Crystal  System  Method  Remark  Through-thickness electric field in the film (positive along P, negative against it) [MV/cm]
RuAl/Hf0.5Zr0.5O2/RuAl capacitor (polar Pca2_1 (001) film, (110) electrodes, short-circuited)  8 cation planes thick, ordered alloy, CsCl-type RuAl strained to fit the film, abrupt single-domain model, polarization counted from cubic fluorite, with 1/2 O removed and 1/2 F added for each outermost cation at its top interface, polarized toward the top interface  RPBE on r2SCAN+rVV10 geometries  not checked against measurements  3.1
a shorted capacitor of polar (Pca21) HfO2 (001) between Ti-ended TiN(111) electrodes  8 cation planes thick, rock-salt TiN strained to fit the film, abrupt single-domain model, polarization counted from cubic fluorite, with 1/2 F added for each outermost cation at its top interface, polarized toward the top interface  TASK on r2SCAN+rVV10 geometries  not checked against measurements  -2.0
a shorted capacitor of polar (Pca21) Hf0.5Zr0.5O2 (001) between N-ended TiN(111) electrodes  10 cation planes thick, ordered alloy, rock-salt TiN strained to fit the film, abrupt single-domain model, polarization counted from cubic fluorite  PBEsol on r2SCAN+rVV10 geometries  not checked against measurements; an electrode reconstructed  6.9
MFM capacitor at 0 V (ferroelectric: Pca21 Hf0.5Zr0.5O2 (111), both electrodes: Ir (111))  6 cation planes thick, ordered alloy, fcc Ir strained to fit the film, abrupt single-domain model, polarization counted from cubic fluorite, with 1/2 O added and 1/2 H added for each outermost cation at its top interface, polarized away from the top interface  TASK on r2SCAN+rVV10 geometries  not checked against measurements  -2.2